DFT results

Formula  Space group  Theory  Net magnetic moment [μB/atom]
GaW₂Zr₄B₁₀  P6̄m2  DFT-r2SCAN  0.00
W₈TiZr  P4/m  DFT-r2SCAN  0.00
Nb₇S₈  P6̄m2  DFT-r2SCAN  0.00
Ni₃CoFe₂Mn₃  Cmmm  DFT-r2SCAN  2.40